Calculated properties

formula	system	functional	remark	result
low-density amorphous InGaZnO4 (5.24 g/cm³)	O atom (bonded to 2 In and 2 Zn; 3.21 Å from the defect) at an O vacancy holding one H (charge -1; as H on metal; the missing O was bonded to 2 In and 1 Zn; nearest metals In at 1.5 Å, In at 1.8 Å, Zn at 2.1 Å, Ga at 3.3 Å and Zn at 3.5 Å)	LAK on r²SCAN geometries	such values missed their lab check; a learned potential made the glass; it may ionize in a larger cell; metals trap two of the electrons, and in HSE06 such forms are almost never as stable as charge +1	oxygen-17 quadrupolar coupling C_Q -3.56 MHz
amorphous In-Ga oxide (In:Ga = 1:5)	O atom (bonded to 3 Ga; 2.93 Å from the defect) at interstitial H (charge -1; as H on metal; nearest metals Ga at 1.5 Å, In at 2.5 Å, Ga at 2.8 Å, Ga at 2.9 Å and Ga at 3.2 Å)	LAK on r²SCAN geometries	such values missed their lab check; a learned potential made the glass; usually not the lowest form at this charge	oxygen-17 quadrupolar coupling C_Q 3.90 MHz
amorphous 5:1:6 indium-gallium-zinc oxide	O atom (bonded to 2 In and 2 Zn at 1.96 to 2.19 Å), quenched, defect-free, sample ID 5	DFT-r2SCAN	such values missed their lab check; a learned potential made the glass	oxygen-17 quadrupolar coupling C_Q -1.38 MHz; EFG asymmetry parameter η 0.77
amorphous 1:3:6 indium-gallium-zinc oxide	O atom (bonded to 1 In, 1 Ga and 2 Zn; 3.55 Å from the defect) at interstitial H (charge +1; as a hydroxyl; nearest metals Zn at 2.2 Å, Zn at 2.4 Å, Ga at 2.4 Å, In at 2.7 Å and Zn at 2.8 Å)	LAK on r²SCAN geometries	such values missed their lab check; a learned potential made the glass; the sign means little, as η is near 1	oxygen-17 quadrupolar coupling C_Q 4.03 MHz
amorphous In2O3	O atom (bonded to 4 In at 2.07 to 2.23 Å), quenched, defect-free, sample ID 6	HSE06 on r²SCAN geometries	such values missed their lab check; a learned potential made the glass	oxygen-17 quadrupolar coupling C_Q -3.27 MHz
gallium zinc oxide (amorphous, 5 Ga per 1 Zn)	O atom (bonded to 2 Ga and 1 Zn; 3.13 Å from the defect) at an O vacancy (charge 0; the missing O was bonded to 3 Ga; nearest metals Ga at 1.5 Å, Ga at 1.5 Å, Ga at 2.4 Å, Ga at 2.9 Å and Ga at 3.3 Å)	LAK on r²SCAN geometries	such values missed their lab check; a learned potential made the glass	oxygen-17 quadrupolar coupling C_Q 6.09 MHz
gallium zinc oxide (amorphous, 1 Ga per 1 Zn)	O atom (bonded to 2 Ga and 1 Zn; 3.54 Å from the defect) at an O vacancy with one H 3.9 Å away (charge -1; as H on metal; the missing O was bonded to 3 Ga; the metals nearest to the vacant site are Ga at 1.3 Å, Ga at 1.5 Å, Zn at 1.8 Å, Zn at 3.2 Å and Zn at 3.3 Å)	LAK on r²SCAN geometries	such values missed their lab check; a learned potential made the glass; metals trap two of the electrons	oxygen-17 quadrupolar coupling C_Q 5.24 MHz
amorphous 3:2:1 indium-gallium-zinc oxide	O atom (bonded to 3 In and 1 Ga; 2.59 Å from the defect) at an O vacancy (charge +2; the missing O was bonded to 1 In, 2 Ga and 1 Zn; nearest metals In at 2.3 Å, Ga at 2.3 Å, Ga at 2.4 Å, Zn at 2.9 Å and Ga at 3.0 Å)	DFT-r2SCAN	such values missed their lab check; a learned potential made the glass	oxygen-17 quadrupolar coupling C_Q -2.13 MHz; EFG asymmetry parameter η 0.53
indium zinc oxide (amorphous, 1 In per 3 Zn)	O atom (bonded to 4 Zn at 1.90 to 2.06 Å), quenched, defect-free, sample ID 5	HSE06 on r²SCAN geometries	such values missed their lab check; a learned potential made the glass	oxygen-17 quadrupolar coupling C_Q 2.07 MHz
amorphous 5:1:3 indium-gallium-zinc oxide	O atom (bonded to 1 In and 2 Zn; 1.89 Å from the defect) at an O vacancy holding two H (charge +2; as one H on metal and a hydroxyl; the missing O was bonded to 2 In, 1 Ga and 1 Zn; nearest metals In at 2.2 Å, Zn at 2.2 Å, In at 2.3 Å, Ga at 2.3 Å and In at 3.4 Å)	HSE06 on r²SCAN geometries	such values missed their lab check; a learned potential made the glass	oxygen-17 quadrupolar coupling C_Q 4.62 MHz
indium zinc oxide (amorphous, 2 In per 1 Zn)	O atom (bonded to 3 In at 2.08 to 2.16 Å), quenched, defect-free, sample ID 4	DFT-r2SCAN	such values missed their lab check; a learned potential made the glass	oxygen-17 quadrupolar coupling C_Q 5.08 MHz; EFG asymmetry parameter η 0.67
indium gallium oxide (amorphous, 2 In per 1 Ga)	O atom (bonded to 4 In; 3.11 Å from the defect) at interstitial H (charge -1; as H on metal; nearest metals In at 1.8 Å, Ga at 2.5 Å, Ga at 2.8 Å, Ga at 2.9 Å and Ga at 3.0 Å)	DFT-r2SCAN	such values missed their lab check; a learned potential made the glass; usually not the lowest form at this charge; includes a lasting rearrangement of the glass	oxygen-17 quadrupolar coupling C_Q 1.58 MHz; EFG asymmetry parameter η 0.53
indium zinc oxide (amorphous, 1 In per 5 Zn)	O atom (bonded to 4 Zn; 2.76 Å from the defect) at an O vacancy with one H 4.0 Å away (charge -1; as H on metal; the missing O was bonded to 4 Zn; the metals nearest to the vacant site are In at 1.9 Å, Zn at 2.0 Å, Zn at 2.0 Å, Zn at 2.0 Å and In at 3.2 Å)	LAK on r²SCAN geometries	such values missed their lab check; a learned potential made the glass; it may ionize in a larger cell; metals trap two of the electrons, and in HSE06 such forms are almost never as stable as charge +1	oxygen-17 quadrupolar coupling C_Q -2.06 MHz
amorphous 1:4:1 indium-gallium-zinc oxide	O atom (bonded to 1 In and 2 Ga; 3.86 Å from the defect) at interstitial H (charge +1; as a hydroxyl; nearest metals Ga at 2.4 Å, Ga at 2.4 Å, Ga at 2.8 Å, Zn at 3.0 Å and Ga at 3.1 Å)	HSE06 on r²SCAN geometries	such values missed their lab check; a learned potential made the glass	oxygen-17 quadrupolar coupling C_Q 3.71 MHz
amorphous In-Ga oxide (In:Ga = 3:1)	O atom (bonded to 3 In and 1 Ga at 1.89 to 2.25 Å), defect-free, quenched sample 5	HSE06 on r²SCAN geometries	such values missed their lab check; a learned potential made the glass	oxygen-17 quadrupolar coupling C_Q 1.17 MHz
amorphous 4:1:1 indium-gallium-zinc oxide	O atom (bonded to 2 In and 1 Ga at 1.84 to 2.09 Å), quenched, defect-free, sample ID 7	HSE06 on r²SCAN geometries	such values missed their lab check; a learned potential made the glass	oxygen-17 quadrupolar coupling C_Q 5.92 MHz
indium zinc oxide (amorphous, 5 In per 1 Zn)	O atom (bonded to 3 In and 1 Zn; 3.93 Å from the defect) at an O vacancy with one H 2.3 Å away (charge -1; as H on metal; the missing O was bonded to 1 In and 2 Zn; the metals nearest to the vacant site are Zn at 1.5 Å, Zn at 1.6 Å, In at 1.8 Å, In at 3.0 Å and In at 3.7 Å)	HSE06 on r²SCAN geometries	such values missed their lab check; a learned potential made the glass; it may ionize in a larger cell; metals trap two of the electrons, and in HSE06 such forms are almost never as stable as charge +1	oxygen-17 quadrupolar coupling C_Q 3.56 MHz
amorphous 2:1:2 indium-gallium-zinc oxide	O atom (bonded to 1 Ga and 3 Zn; 2.81 Å from the defect) at an O vacancy holding one H (charge +1; as H on metal; the missing O was bonded to 1 In, 1 Ga and 1 Zn; nearest metals Ga at 1.9 Å, Zn at 2.2 Å, Zn at 2.7 Å, In at 3.0 Å and Ga at 3.7 Å)	HSE06 on r²SCAN geometries	such values missed their lab check; a learned potential made the glass	oxygen-17 quadrupolar coupling C_Q 4.26 MHz
amorphous Ga2O3	O atom (bonded to 3 Ga at 1.82 to 1.96 Å), quenched, defect-free, sample ID 8	HSE06 on r²SCAN geometries	such values missed their lab check; a learned potential made the glass	oxygen-17 quadrupolar coupling C_Q 5.06 MHz
amorphous 1:2:1 indium-gallium-zinc oxide	O atom (bonded to 2 Ga; 1.75 Å from the defect) at interstitial H (charge -1; as a hydroxyl; nearest metals Zn at 2.3 Å, Ga at 2.6 Å, In at 2.7 Å, In at 2.7 Å and In at 2.8 Å)	HSE06 on r²SCAN geometries	such values missed their lab check; a learned potential made the glass; metals trap two of the electrons, and in HSE06 such forms are almost never as stable as charge +1; includes a lasting rearrangement of the glass	oxygen-17 quadrupolar coupling C_Q 5.80 MHz
amorphous In-Zn oxide (In:Zn = 1:1)	O atom (neighbours Zn at 1.94 Å (which has 3 O), Zn at 2.00 Å (4 O), In at 2.21 Å (6 O), In at 2.25 Å (6 O); 2.89 Å from the defect) at an O vacancy holding two H (charge 0; as two H on metals; the missing O was bonded to 3 In; nearest metals In at 1.9 Å, In at 2.3 Å, In at 2.4 Å, Zn at 3.2 Å and Zn at 3.3 Å)	DFT-r2SCAN	such values missed their lab check; a learned potential made the glass; includes a lasting rearrangement of the glass	oxygen-17 quadrupolar coupling C_Q 1.40 MHz; EFG asymmetry parameter η 0.77
amorphous 2:3:1 indium-gallium-zinc oxide	O atom (bonded to 2 In and 1 Ga; 3.60 Å from the defect) at an O vacancy holding two H (charge +2; as one H on metal and a hydroxyl; the missing O was bonded to 1 In and 2 Ga; nearest metals Ga at 1.8 Å, In at 2.2 Å, Ga at 2.5 Å, Ga at 3.4 Å and Ga at 3.8 Å)	HSE06 on r²SCAN geometries	such values missed their lab check; a learned potential made the glass	oxygen-17 quadrupolar coupling C_Q 4.82 MHz
indium zinc oxide (amorphous, 1 In per 2 Zn)	O atom (bonded to 1 In and 3 Zn; 3.80 Å from the defect) at interstitial H (charge +1; as a hydroxyl; nearest metals Zn at 2.4 Å, Zn at 2.5 Å, Zn at 2.6 Å, In at 2.7 Å and Zn at 3.0 Å)	LAK on r²SCAN geometries	such values missed their lab check; a learned potential made the glass	oxygen-17 quadrupolar coupling C_Q 2.16 MHz
amorphous Ga-Zn oxide (Ga:Zn = 2:1)	O atom (bonded to 3 Ga; 2.85 Å from the defect) at an O vacancy (charge 0; the missing O was bonded to 2 Ga and 1 Zn; nearest metals Ga at 1.4 Å, Ga at 1.7 Å, Zn at 2.3 Å, Ga at 3.1 Å and Ga at 3.1 Å)	DFT-r2SCAN	such values missed their lab check; a learned potential made the glass	oxygen-17 quadrupolar coupling C_Q 6.11 MHz; EFG asymmetry parameter η 0.30